## Sb3Se4 (space group R-3m)
r2SCAN+D3(BJ) results
DOS within ~0.4 eV of EF: 0.394 states/eV per atom

## Ca5MgZn2 (space group Fmmm), neutral native Zn interstitial, supercell of 32 atoms
SG4 results
DOS within ~0.4 eV of EF: 0.929 states/eV per atom

## Rh2Ta3V3 (space group R32), neutral Ta-on-Rh antisite, supercell of 32 atoms
r2SCAN results
DOS within ~0.4 eV of EF: 0.802 states/eV per atom

## HfTi6SiC4 (space group P-6m2)
SG4 results
DOS within ~0.4 eV of EF: 0.468 states/eV per atom